## orthorhombic Nb3TaN4 in Amm2, neutral Ta antisite on the Nb site (site 2 of 3), relative to the pure elements, supercell of 24 atoms
DFT (r2SCAN) results
formation energy E_f: -0.01 eV

## monoclinic TiWHf2O8 in C2, neutral O vacancy (next to 2 Hf and 1 Ti), relative to the pure elements, supercell of 36 atoms
r2SCAN+D3(BJ) results
remark: doubtful: it includes the strain energy of another functional's geometry
formation energy E_f: 6.58 eV

## Ba3ScTi2O9 in P-3m1, neutral Ti vacancy, 30-atom cell, from the pure elements
DFT (r2SCAN) results
formation energy E_f: 15.26 eV

## monoclinic Ga6PAs4Sb in Cm, neutral Ga vacancy (site 1 of 6), relative to the pure elements, supercell of 36 atoms
PET-OMat-S (machine-learned potential) results
formation energy E_f: 2.27 eV

## Na3Sr2CaSb2Bi in Amm2, neutral Sr-on-Ca antisite, 36-atom cell, from the pure elements
DFT-LDA results
remark: doubtful: it includes the strain energy of another functional's geometry
formation energy E_f: -0.34 eV

## GeSb2Te4 in R-3m, neutral Ge-on-Sb antisite, 28-atom cell, from the pure elements
revTPSS results
remark: doubtful: it includes the strain energy of another functional's geometry
formation energy E_f: -0.08 eV

## rhombohedral Si6C in R3m, neutral Si vacancy (site 11 of 12), 42-atom supercell, Si-rich conditions
DFT (r2SCAN) results
formation energy E_f: 2.77 eV

## monoclinic VHf6C7 in C2/m, neutral C vacancy (site 4 of 4), relative to the pure elements, supercell of 42 atoms
DFT (PBEsol) results
formation energy E_f: -0.24 eV